Simulation summary

monoclinic SbAsO₄ in P2₁/c, No. 14; r2SCAN; density: 5.09 g/cm³; energy above competing phases: 81 meV/atom; cohesive energy: 4.07 eV/atom
YNiBi2 in P4/nmm; r2SCAN; bulk modulus: 71 GPa